{"formula": "gaseous IrBr3⁻", "case": "doublet, anion of: iridium tribromide", "xc": "ωB97X-D3(BJ)", "remark": "a ground state's spin is unsure", "shortest center-to-ligand Ir-Br distance [Å]": 2.372, "longest Ir(center)–Br(ligand) distance [Å]": 2.400, "min ∠Br-Ir-Br [degrees]": 96, "max. bond angle Br-Ir-Br [degrees]": 168}